{"formula": "Ca2ZrO4", "sg": "Pbca", "xc": "r²SCAN", "net moment [μB/atom]": 0.00}
{"formula": "Ca3Fe2Zr2SiO12", "sg": "I4_1/acd", "xc": "r²SCAN", "net moment [μB/atom]": 0.00}
{"formula": "MgZnSi2P4", "sg": "I-4", "xc": "HSE06", "net moment [μB/atom]": 0.00}
{"formula": "barium cadmium arsenide (Ba2Cd2As3)", "sg": "C2/m", "xc": "r2SCAN+rVV10", "net moment [μB/atom]": 0.00}
{"formula": "manganese iron chromium oxide (Mn2FeCr3O8)", "sg": "R-3m", "xc": "r2SCAN+U", "net moment [μB/atom]": 0.00, "experiment": "MnFe0.5Cr1.5O4 (alloy, spinel, Fd-3m): saturation moment per atom = 0.114 μB"}
{"formula": "scandium palladium germanide (Sc2PdGe)", "sg": "Fm-3m", "xc": "r²SCAN", "net moment [μB/atom]": 0.00}
{"formula": "strontium magnesium germanide (SrMg4Ge3)", "sg": "P4/mmm", "xc": "r²SCAN", "net moment [μB/atom]": 0.00}
{"formula": "intermetallic CaY3Pt2", "sg": "Pmc2_1", "xc": "r2SCAN+rVV10", "net moment [μB/atom]": 0.00}